Computed values

Q: What does HSE06 give for the Sc–Ba complex (Sc_Hf–Ba_Hf) in m-hafnium oxide (remark: the host may rearrange around Ba_Hf–Sc_Hf(-1))?
A: The E(-1/-3) - E_VBM is 2.10 eV and the E_CBM - E(-1/-3) is 3.58 eV.